Computed values

Th2CTeSe in P3m1, (11-20) surface by r2SCAN+D4 → IP 4.78 eV
CuPN2 in R-3m, (01-12) surface by DFT-r2SCAN → IP 4.94 eV